| compound | functional | remark | reaction threshold energy from thermochemistry at 0 K [eV] |
|---|---|---|---|
| gas-phase ion-pair formation e⁻ + GaH2Ph → GaH2⁺ + Ph⁻ + e⁻ | CCSD(T)//ωB97X-D3(BJ) | not checked against measurements | 9.67 |
| polar dissociation of an isolated TeOCl molecule to TeCl⁺ and O⁻ by electron impact | ωB97M-V//ωB97X-D3(BJ) | not checked against measurements | 10.88 |
| neutral loss of C$_{2}$H$_{4}$ on electron ionization of gaseous InBr$_{3}$(C$_{2}$H$_{4}$) (products: InBr$_{3}$⁺ + C$_{2}$H$_{4}$ + 2 e⁻) | r2SCAN-D4//ωB97X-D3(BJ) | not checked against measurements | 10.53 |
| gas-phase dissociative electron attachment e⁻ + SiMe(NMe2)2 → SiMe(NMe2) + NMe2⁻ | r2SCAN-D4//ωB97X-D3(BJ) | not checked against measurements | 1.86 |